Computed values

crystal & symmetry & functional & result \\
\hline
Cu2SeF & C2/m & r2SCAN & Se-site V$_{zz}$ 7.55 ×10²¹ V/m²; asymmetry parameter η of the Se EFG tensor 0.31; F-site V$_{zz}$ 5.90 ×10²¹ V/m²; asymmetry parameter η of the F EFG tensor 0.25 \\
UAc$_{2}$NaSe$_{6}$ & R3, rhombohedral & r2SCAN+rVV10 & atomic volume 31 Å^3/atom \\
YAg$_{3}$Zn$_{2}$ & P6$_{3}$/mmc & r2SCAN & 4d orbital population per Y atom (occupied states) 2.5; centroid of the occupied Y 4d PDOS (E$_{F}$ = 0) -2.12 eV; 4d orbital population per Ag atom (occupied states) 9.8; centroid of the occupied Ag 4d PDOS (E$_{F}$ = 0) -5.11 eV; 3d orbital population per Zn atom (occupied states) 10; centroid of the occupied Zn 3d PDOS (E$_{F}$ = 0) -7.53 eV \\
KInSiF6 & P312 & r2SCAN & electron effective mass for density of states calculations 0.89 mₑ; effective density of states in the conduction band at 300 K 2.1e+19 cm^-3; energy separation between the two lowest conduction bands 1.33 eV; effective mass of a hole (m*$_{h}$) 2.9 mₑ; hole density-of-states effective mass 4.9 mₑ; effective density of states in the valence band at 300 K 2.7e+20 cm^-3 \\
FeSbO$_{2}$Br & P2$_{1}$ & r2SCAN+U+rVV10 & absolute local spin moment on Fe including SOC 3.43 Bohr magnetons \\
Y$_{2}$Re$_{3}$Al & P6$_{3}$/mmc & r2SCAN & g(E$_{F}$) 0.59 per eV per atom \\
Zr$_{2}$NiGe & P2$_{1}$/m & r2SCAN & average partial charge on zirconium by Bader partitioning 1.48 e; average partial charge on nickel by Bader partitioning -1.47 e; average partial charge on germanium by Bader partitioning -1.48 e \\
Cu$_{3}$Au$_{8}$Ga$_{2}$ & P2/m & r2SCAN & ρλ product along the least favorable axis 13.2 ×10⁻¹⁶ Ω m² \\
RhIr & R-3m & r2SCAN & density of states at the Fermi energy including spin-orbit interaction 1.08 per eV per atom; atomization energy per atom with SOC 5.86 eV per atom \\
Zr2Ti2In3 & Cmmm & r2SCAN & modulus of the titanium nuclear quadrupole coupling e²Qq/h 8.04 MHz; highest-frequency Ti NQR line 1.71 MHz \\
Sr$_{2}$Ir$_{2}$O$_{7}$ & Imma & r2SCAN & net spin moment 0.1 μ_B/atom \\
NaNb$_{3}$O$_{8}$ (sodium triniobate) & Pmmn & r2SCAN & E$_{hull}$ 23 meV atom⁻¹; E$_{coh}$ 6.42 eV per atom; mass density 4.18 g/cm³ \\